Calculated properties

Q: What does r2SCAN+rVV10 give for the reaction As-As + H2 → As-H + H-As of one molecule with one As-As bond in amorphous As2Se3 (at one 2.51 Å bond picked for a low transition state and as typical, with the attacked As bonded to 1 Se and 2 As, and the leaving As to 2 Se and 1 As at angles of 89° and 107° to the bond, with the molecule beside it, before it reacts) (remark: a learned potential made the glass)?
A: The partial charge of the attacked arsenic from Bader analysis is 0.18 e, the Bader charge on the leaving As atom is 0.40 e, the net Bader charge on the reacting molecule's attacking H is 0.00 e and the transferred-H Bader charge is -0.02 e.